With r2SCAN, we obtain for skutterudite EuFe4P12 a single-axis rms displacement u_rms (Eu, 0 K) of 0.034 angstrom, a single-axis rms displacement u_rms (Fe, 0 K) of 0.034 angstrom and a single-axis rms displacement u_rms (P, 0 K) of 0.043 angstrom.
Calculations on Sc2RuSi2 (C2/m) with r2SCAN yield a single-axis rms displacement u_rms (Sc, 0 K) of 0.046 angstrom, a single-axis rms displacement u_rms (Ru, 0 K) of 0.033 angstrom and a single-axis rms displacement u_rms (Si, 0 K) of 0.047 angstrom.
Calculations on layered LiCoO2 with r2SCAN+U yield a single-axis rms displacement u_rms (Li, 0 K) of 0.085 angstrom, a single-axis rms displacement u_rms (Co, 0 K) of 0.032 angstrom and a single-axis rms displacement u_rms (O, 0 K) of 0.048 angstrom.
With r2SCAN, we obtain for AgRuF6 (P-31c) a single-axis rms displacement u_rms (Ag, 0 K) of 0.055 angstrom, a single-axis rms displacement u_rms (Ru, 0 K) of 0.045 angstrom and a single-axis rms displacement u_rms (F, 0 K) of 0.077 angstrom.
With r2SCAN, we obtain for Rb3PO4 (Pnma) a single-axis rms displacement u_rms (Rb, 0 K) of 0.051 angstrom, a single-axis rms displacement u_rms (P, 0 K) of 0.045 angstrom and a single-axis rms displacement u_rms (O, 0 K) of 0.070 angstrom.
With r2SCAN, we obtain for SrGeN2 (C2/c) a single-axis rms displacement u_rms (Sr, 0 K) of 0.042 angstrom, a single-axis rms displacement u_rms (Ge, 0 K) of 0.033 angstrom and a single-axis rms displacement u_rms (N, 0 K) of 0.055 angstrom.
With r2SCAN, we obtain for SrP2 (P2_1/c) a single-axis rms displacement u_rms (Sr, 0 K) of 0.047 angstrom and a single-axis rms displacement u_rms (P, 0 K) of 0.055 angstrom.
Calculations on Na2MgSiO4 (Pna2_1) with r2SCAN yield a single-axis rms displacement u_rms (Na, 0 K) of 0.067 angstrom, a single-axis rms displacement u_rms (Mg, 0 K) of 0.050 angstrom, a single-axis rms displacement u_rms (Si, 0 K) of 0.043 angstrom and a single-axis rms displacement u_rms (O, 0 K) of 0.060 angstrom.
With r2SCAN, we obtain for Ca2PbO4 (Pbam) a single-axis rms displacement u_rms (Ca, 0 K) of 0.046 angstrom, a single-axis rms displacement u_rms (Pb, 0 K) of 0.028 angstrom and a single-axis rms displacement u_rms (O, 0 K) of 0.057 angstrom.
Calculations on Sn3WO6 (C2/c) with r2SCAN+rVV10 yield a single-axis rms displacement u_rms (Sn, 0 K) of 0.041 angstrom, a single-axis rms displacement u_rms (W, 0 K) of 0.030 angstrom and a single-axis rms displacement u_rms (O, 0 K) of 0.061 angstrom.
With r2SCAN, we obtain for Li2UO4 (Pnma) a single-axis rms displacement u_rms (Li, 0 K) of 0.094 angstrom, a single-axis rms displacement u_rms (U, 0 K) of 0.027 angstrom and a single-axis rms displacement u_rms (O, 0 K) of 0.060 angstrom.
Calculations on KIn(SeO3)2 (Pnma) with r2SCAN yield a single-axis rms displacement u_rms (K, 0 K) of 0.059 angstrom, a single-axis rms displacement u_rms (In, 0 K) of 0.036 angstrom, a single-axis rms displacement u_rms (Se, 0 K) of 0.041 angstrom and a single-axis rms displacement u_rms (O, 0 K) of 0.065 angstrom.
Calculations on alpha-Si3N4 (P31c) with r2SCAN yield a single-axis rms displacement u_rms (Si, 0 K) of 0.038 angstrom and a single-axis rms displacement u_rms (N, 0 K) of 0.048 angstrom.
With r2SCAN, we obtain for Sr2Si5N8 (Pmn2_1) a single-axis rms displacement u_rms (Sr, 0 K) of 0.042 angstrom, a single-axis rms displacement u_rms (Si, 0 K) of 0.039 angstrom and a single-axis rms displacement u_rms (N, 0 K) of 0.054 angstrom.
Calculations on titanite (CaTiSiO5) (C2/c) with r2SCAN yield a single-axis rms displacement u_rms (Ca, 0 K) of 0.053 angstrom, a single-axis rms displacement u_rms (Ti, 0 K) of 0.040 angstrom, a single-axis rms displacement u_rms (Si, 0 K) of 0.040 angstrom and a single-axis rms displacement u_rms (O, 0 K) of 0.055 angstrom.
Calculations on Na3BiO3 (I-43m) with r2SCAN yield a single-axis rms displacement u_rms (Na, 0 K) of 0.063 angstrom, a single-axis rms displacement u_rms (Bi, 0 K) of 0.033 angstrom and a single-axis rms displacement u_rms (O, 0 K) of 0.064 angstrom.
Calculations on Pd2NbAl (P4/mmm) with r2SCAN yield a single-axis rms displacement u_rms (Pd, 0 K) of 0.036 angstrom, a single-axis rms displacement u_rms (Nb, 0 K) of 0.036 angstrom and a single-axis rms displacement u_rms (Al, 0 K) of 0.049 angstrom.
Calculations on NaBa3TaS6 (R-3c) with r2SCAN+rVV10 yield a single-axis rms displacement u_rms (Na, 0 K) of 0.071 angstrom, a single-axis rms displacement u_rms (Ba, 0 K) of 0.040 angstrom, a single-axis rms displacement u_rms (Ta, 0 K) of 0.034 angstrom and a single-axis rms displacement u_rms (S, 0 K) of 0.054 angstrom.
Calculations on BaSm2NiO5 (Immm) with r2SCAN+U yield a single-axis rms displacement u_rms (Ba, 0 K) of 0.040 angstrom, a single-axis rms displacement u_rms (Sm, 0 K) of 0.030 angstrom, a single-axis rms displacement u_rms (Ni, 0 K) of 0.041 angstrom and a single-axis rms displacement u_rms (O, 0 K) of 0.060 angstrom.
With r2SCAN, we obtain for ScTiSbO6 (P-31c) a single-axis rms displacement u_rms (Sc, 0 K) of 0.043 angstrom, a single-axis rms displacement u_rms (Ti, 0 K) of 0.040 angstrom, a single-axis rms displacement u_rms (Sb, 0 K) of 0.030 angstrom and a single-axis rms displacement u_rms (O, 0 K) of 0.053 angstrom.
Calculations on MgTi2O4 (I4_1/a) with r2SCAN+U yield a single-axis rms displacement u_rms (Mg, 0 K) of 0.049 angstrom, a single-axis rms displacement u_rms (Ti, 0 K) of 0.039 angstrom and a single-axis rms displacement u_rms (O, 0 K) of 0.053 angstrom.
Calculations on RhSbO4 (I4_1md) with r2SCAN yield a single-axis rms displacement u_rms (Rh, 0 K) of 0.028 angstrom, a single-axis rms displacement u_rms (Sb, 0 K) of 0.027 angstrom and a single-axis rms displacement u_rms (O, 0 K) of 0.054 angstrom.
With r2SCAN+rVV10, we obtain for InSb a single-axis rms displacement u_rms (In, 0 K) of 0.044 angstrom and a single-axis rms displacement u_rms (Sb, 0 K) of 0.041 angstrom.
With r2SCAN+rVV10, we obtain for hydrophilite (CaCl2) a single-axis rms displacement u_rms (Ca, 0 K) of 0.056 angstrom and a single-axis rms displacement u_rms (Cl, 0 K) of 0.066 angstrom.